Crystal; Symmetry; System; Functional; Remark; E_form [eV]
Ti2CoNi2Si10; R-3m; neutral nickel monovacancy, 45-atom cell, from the pure elements; HSE; doubtful: it includes the strain energy of another functional's geometry; 2.69
ordered Mg1.5Zn0.5Au; P4/mmm; neutral magnesium monovacancy (next to 4 Au, 6 Mg and 4 Zn), 24-atom cell, from the pure elements; BEEF-vdW; doubtful; 1.05
V2HfTa2C5; R3m; neutral vanadium monovacancy (site 1 of 2), 40-atom cell, from the pure elements; GGA-PBEsol; -; 5.14
Sr2TiOsO6; Fm-3m; neutral O vacancy, 40-atom cell, from the pure elements; r²SCAN; -; 4.96
MgLa12In3; P4/mmm; neutral lanthanum monovacancy (site 4 of 5), 32-atom cell, from the pure elements; PET-MAD-S 1.6 (machine-learned potential); -; 0.88
Mg3Ag4Al; R-3m; neutral magnesium antisite on the aluminum site, 32-atom cell, from the pure elements; HSE; doubtful: it includes the strain energy of another functional's geometry; -0.12
Na2H4AlO4Cl; P4/nmm; neutral interstitial chlorine, 48-atom cell, from the pure elements; PBEsol+D3(BJ); doubtful: it includes the strain energy of another functional's geometry; 1.60
TiTa3V8; P3m1; neutral tantalum monovacancy (next to 1 Ta, 3 Ti and 12 V), 36-atom cell, from the pure elements; HSE; doubtful: it includes the strain energy of another functional's geometry; 5.52
ordered Hf0.25Zr0.25Ti0.5N; R-3m; neutral nitrogen monovacancy (next to 3 Ti and 3 Zr), 32-atom cell, from the pure elements; SevenNet-0 (machine-learned potential); -; 2.93
HfCuGaAl; Pmmm; neutral Cu-on-Ga antisite, 32-atom cell, from the pure elements; r²SCAN; -; 0.88
In8P3As4Sb; R3m; neutral Cu interstitial, 48-atom cell, from the pure elements; SevenNet-0 (machine-learned potential); -; 0.73
Hf2ZrTaS8; P2/m; neutral sulfur monovacancy (site 3 of 4), 24-atom cell, from the pure elements; r²SCAN; doubtful: it includes the strain energy of another functional's geometry; 4.30
InGa3Al2Sb6; C2; neutral gallium antisite on the aluminum site (site 2 of 2), 36-atom cell, from the pure elements; PET-OMat-S (machine-learned potential); -; 0.01
ordered Ga0.375Al0.625As; Pm; neutral arsenic monovacancy (site 3 of 8), 32-atom cell, from the pure elements; LDA; doubtful: it includes the strain energy of another functional's geometry; 3.94
Au4Al; I4/m; neutral aluminum antisite on the gold site, 25-atom cell, Au-rich; SevenNet-l3i5 (machine-learned potential); -; 0.58
InB4Sb5; Cm; neutral antimony monovacancy (next to 2 B), 30-atom cell, from the pure elements; r²SCAN; -; 0.76
MgScCu4; F-43m; neutral magnesium monovacancy, 48-atom cell, from the pure elements; GGA-PBEsol; -; 1.97
Ti6N2O; P-31m; neutral N vacancy, 27-atom cell, from the pure elements; HSE; doubtful: it includes the strain energy of another functional's geometry; 4.15
H8CdC4N6S4; P-1; neutral sulfur antisite on the carbon site (2-fold site), 46-atom cell, from the pure elements; PET-OMat-S+D3(BJ) (machine-learned potential); -; 0.97
Ti4CO5; P-1; neutral oxygen monovacancy (site 3 of 3), 30-atom cell, from the pure elements; WC; doubtful: it includes the strain energy of another functional's geometry; 5.37
YRu6P4; P-6m2; neutral ruthenium monovacancy (11-fold site), 33-atom cell, from the pure elements; r²SCAN; -; 1.77
ordered NbAs0.375P0.625; Cmm2; neutral arsenic monovacancy (site 1 of 2), 32-atom cell, from the pure elements; PET-MAD-S 1.6 (machine-learned potential); -; 3.56
YScIn2N4; P2/m; neutral indium monovacancy (site 1 of 2), 32-atom cell, from the pure elements; GGA-PBEsol; -; 5.35
Ga7P4Sb3; Cm; neutral Sb-on-P antisite (site 3 of 4), 42-atom cell, from the pure elements; PET-OMat-S+D3(BJ) (machine-learned potential); -; 0.54
LaHfP2; R-3m; neutral Hf vacancy, 28-atom cell, from the pure elements; MACE-MPA-0 (machine-learned potential); -; 4.16
La2AgAu3Sn4; P-4m2; neutral gold monovacancy (4-fold site), 30-atom cell, from the pure elements; r²SCAN; -; 1.15
Ti2IrRh9; P4/mmm; neutral iridium monovacancy, 48-atom cell, from the pure elements; r2SCAN+SOC; doubtful: it includes the strain energy of another functional's geometry; 1.50
ordered Sn0.25Si0.25Ge0.5; Pm; neutral germanium monovacancy (next to 2 Si and 2 Sn), 32-atom cell, from the pure elements; HSE; doubtful: it includes the strain energy of another functional's geometry; 2.34
NaIrS2; P-3m1; neutral sodium monovacancy, 36-atom cell, from the pure elements; r2SCAN+D3(BJ)+SOC; -; 2.35
In6P2AsSb3; Pm; neutral antimony monovacancy (site 3 of 3), 24-atom cell, from the pure elements; GGA-PBEsol; -; 1.82
Ti3Bi; C2; neutral interstitial titanium, 32-atom cell, Ti-rich; r2SCAN+D3(BJ); -; 1.61
InAl2N3; Cc; neutral N vacancy (site 2 of 3), 36-atom cell, from the pure elements; PET-OMat-S (machine-learned potential); -; 3.28